Simulation summary

DFT (PBEsol) predicts that substitutional N on the O site in LiNbO3-type LiTaO3 (doped with 4.17% nitrogen) has a net magnetic moment of the simulation cell (spin only) of 0.999 μ_B and a max. atomic spin moment m_s of 0.494 μ_B.

DFT (PBEsol) predicts that substitutional Zn on the Au site in Au1 Na3 S2 (R-3c, No. 167) (on 1 of 4 sublattice sites) has a theoretical largest spacing between adjacent energy levels near the Fermi level of 1.876 eV and a theoretical ε(lowest unoccupied) − ε(highest occupied) of 0.000 eV.